formula  symmetry  case  method  result
cubic perovskite sodium antimonate  -  -  LDA  longitudinal wave velocity of the polycrystalline aggregate 7.673 km/s; v_t (polycrystal) 4.572 km/s; Debye temperature from elastic constants 663.8 K
HfN6NbZr4  Cm  -1.5% biaxial strain in the (001) plane  optB86b-vdW  average DOS within approximately ±0.4 eV of the Fermi level 0.337 states/eV per atom